Computed values

Formula & Symmetry & System & Theory & Result \\
\hline
ZnPtY$_{2}$ & P2$_{1}$/m, no. 11 & (20$\bar{1}$) surface & DFT (r2SCAN) & surface energy 1.14 J/m² \\
Fe$_{3}$MnTi$_{2}$ & P6$_{3}$/mmc, no. 194 & - & r²SCAN+DMFT at 600 K with a fixed double counting, paramagnetic & paramagnet's gap by DMFT 0.0 eV; instantaneous local moment by DMFT 2.19 μB \\